Formula	Symmetry	Theory	Result
orthorhombic La2MgS4	Pnma	r2SCAN+rVV10	energy above the convex hull 102 meV/atom; cohesive energy 5.42 eV per atom; mass density 3.64 g/cc
Ca5AgAl2	I4/mcm	r²SCAN	stiffness coefficient c11 44.2 GPa; stiffness coefficient c12 20.7 GPa; stiffness coefficient c13 25.6 GPa; stiffness coefficient c33 30.7 GPa; stiffness coefficient c44 14.9 GPa; stiffness coefficient c66 23.9 GPa
cubic Rb2NaDyF6	Fm-3m	r²SCAN	energy separation between the two highest valence bands 0.00 eV
LaV2Ir2	I4/mmm	r²SCAN	modulus of the V atomic spin moment with SO coupling 0.81 Bohr magnetons
trigonal Ba3SrBi2O9	P-3m1	r²SCAN	stiffness coefficient c11 176 GPa; stiffness coefficient c12 65.3 GPa; stiffness coefficient c13 70.6 GPa; stiffness coefficient c33 134 GPa; stiffness coefficient c44 55.9 GPa; stiffness coefficient c14 -16.2 GPa
tetragonal MgPt7Sn2P2	I4/mmm	HSE	calculated band-gap energy (incl. SOC) 0.00 eV
orthorhombic CrFeP	Pnma	GW (G0W0 from r2SCAN)	calculated bandgap 0.48 eV
cubic WMnFeGa	F-43m	r²SCAN	bulk modulus B 170 GPa
tetragonal Ca2Ga7Al	P-4m2	r²SCAN	real dielectric function ε_1(633 nm) 7.1; optical dielectric constant (imaginary part, 633 nm) 34
ScAgZn6	P-6m2	r²SCAN	formation enthalpy -0.13 eV per atom
Ruddlesden-Popper K3Mn2F7	-	r2SCAN+U	electron effective mass m* 0.55 m₀
triclinic Ba2SmMoO6	P-1	r2SCAN+U	effective electron mass m*_e (∥ [111]) 0.67 m₀; electron effective mass at 3° from the c axis 0.68 m₀
Hf3Al3C	Fd-3m	r²SCAN	volume-normalized absorption cross section of a small nanosphere in water (400–700 nm) 12 μm²/μm³; volume-normalized absorption cross section of a small nanosphere in water (700–1350 nm) 6.3 μm²/μm³
tetragonal Fe4NiPt5	P4/mmm	r²SCAN	net spin moment 1.55 μ_B/atom
tetragonal Cs2K2TeO5	P4_2/mnm	r2SCAN shifted to the HSE06 gap	refractive index extrapolated to infinite wavelength 1.72; clamped-ion dielectric permittivity ε(∞) 2.97; refractive index at 589 nm 1.75; birefringence Δn at long wavelengths 0.018; birefringence at a wavelength of 589 nm 0.022; Abbe number 39
tetragonal YRh2CuB	P4/mmm	r²SCAN	bulk modulus B 172 GPa
Co2CrTe6	R3	r²SCAN	average QTAIM atomic volume of Co 12.1 Å^3; average QTAIM atomic volume of Cr 12.2 Å^3; average QTAIM atomic volume of Te 28.9 Å^3
rhombohedral K2TlSc3F12	R-3m	r2SCAN shifted to the HSE06 gap	direct absorption onset at α = 1 μm⁻¹ 6.73 eV; calculated absorption threshold measured from the band-gap energy 0.25 eV; direct absorption onset at α = 10 μm⁻¹ 6.85 eV; α_dir(589 nm) 0.00 per μm; ideal solar cell efficiency for a 0.5 μm thick absorber with direct absorption only 0.0 %
monoclinic Tl3AcU2Te6	C2/m	r2SCAN+rVV10	m_h* (∥ a) 1.3 m₀; effective mass of holes in the b direction 1.3 m₀
tetragonal HoZrSb	I4/mmm	r2SCAN+rVV10	average volume per atom 24.7 Å³ per atom
monoclinic BaLa3In2	Pm	r²SCAN	fractional change in magnetic moment per fractional change in volume 0.97; bulk modulus 32.2 GPa
hexagonal Ti4AuInN2	P-6m2	r²SCAN	average QTAIM atomic volume of Ti 9.9 Å^3; average QTAIM atomic volume of Au 23.6 Å^3; average QTAIM atomic volume of In 24.4 Å^3; average QTAIM atomic volume of N 11.7 Å^3
triclinic Tc2Br8F	P-1	r2SCAN+rVV10	average QTAIM charge of Tc 1.54 e; average QTAIM charge of Br -0.30 e; average QTAIM charge of F -0.69 e
tetragonal Cs3GdF6	I4/m	r²SCAN	energy above the convex hull 9 meV/atom; cohesive energy 4.64 eV per atom; mass density 4.62 g/cc
MgSb4Se7	P-3m1	r2SCAN+rVV10	bulk modulus B 38 GPa
orthorhombic ZrPt6Zn5	Cmmm	r²SCAN	ε_2^inter(3 eV) 16; ε_2^inter(5 eV) 8.5
C14H13NO5	P-1	r2SCAN+rVV10	C 2p electron count per atom (filled states) 2.6; occupied C 2p band centre relative to the VBM -5.05 eV; H 1s electron count per atom (filled states) 0.7; occupied H 1s band centre relative to the VBM -5.30 eV; O 2p electron count per atom (filled states) 4.5; occupied O 2p band centre relative to the VBM -3.81 eV
monoclinic Ca3Pd2Ga4	C2/m	r²SCAN	average QTAIM atomic volume of Ca 14.6 Å^3; average QTAIM atomic volume of Pd 26.1 Å^3; average QTAIM atomic volume of Ga 24.5 Å^3
monoclinic Mg2Ag3Ga4	C2/m	r²SCAN	real dielectric function ε_1(633 nm) -25; optical dielectric constant (imaginary part, 633 nm) 21
monoclinic RhSbS4	C2/m	r2SCAN+rVV10 shifted to the HSE06 gap	refractive index at 589 nm in a direction 43° from the a axis 3.75; index of refraction at 589 nm for light polarized 32° from the c-axis 4.36; refractive index for 589 nm light polarised parallel to the b-axis 4.43
orthorhombic Ba4CoTa10O30	Imm2	HSE	size of the largest magnetic moment inside any cobalt atomic sphere 2.65 Bohr magnetons
orthorhombic Y3RhIr2	Cmmm	r²SCAN	g(E_F) 0.34 per eV per atom